DFT results

Within HSE06 ΔSCF on r2SCAN+rVV10 geometries, a surface O atom (bonded to 2 Al, and to Si of the adsorbate; accepting an H bond from O; 0.2 Å above the adsorbate-free surface's top heavy atom) beside the adsorbed product of the step O-H* + SiPh(OMe)3 → O-SiPh(OMe)2* + MeOH on hydroxylated α-Al2O3(0001), with 15.3 bridging OH per nm² (coverage 0.73 per nm²) (remark: its lab check passed, but had no case like this; the product may have lower forms) is found to have a BE(O 1s) relative to E_vac of the surface prior to adsorption (single-line experimental calibration) of 535.20 eV and an O 1s binding energy shift relative to the substrate peak of 1.04 eV.

Within HSE06 ΔSCF on r2SCAN+rVV10 geometries, an O atom (in C4H11O2Si; bonded to H and Si; accepting an H bond from O, donating an H bond to O) of the adsorbed product of the step O-Si(nPr)(OMe)2* + H2O → O-Si(nPr)(OH)(OMe)* + MeOH (earlier: Si(nPr)(OMe)3 binds at O-H and loses OMe as MeOH) on α-cristobalite SiO₂(101) surface with 4.9 single silanol groups per nm² (coverage 0.61 per nm²) (remark: its lab check passed, but had no case like this; the product may have lower forms) is found to have a BE(O 1s) relative to E_vac of the surface prior to adsorption (single-line experimental calibration) of 538.31 eV and an O 1s binding energy shift relative to the substrate peak of 0.36 eV.

A surface O atom (bonded to H and Hf, and to Hf of the adsorbate; donating an H bond to I; 0.1 Å above the adsorbate-free surface's top heavy atom) beside reacted HfI4 (split into HfI3 (on Hf and O) and I (on Hf)) on hydroxylated (1̄11) surface of monoclinic HfO₂ with 2.3 terminal and 2.3 bridging OH groups per nm² (coverage 0.76 per nm²) was studied in r2SCAN ΔSCF on r2SCAN+rVV10 geometries (remark: its lab check passed, but had no case like this; other products may be lower), where its BE(O 1s) relative to E_vac of the surface prior to adsorption (single-line experimental calibration) equals 536.51 eV, its O 1s binding energy shift relative to the substrate peak equals 1.31 eV, its initial-state contribution to the substrate-referenced oxygen 1s binding-energy shift equals 0.85 eV and its final-state term of ΔEB(O 1s) relative to the substrate peak equals 0.46 eV.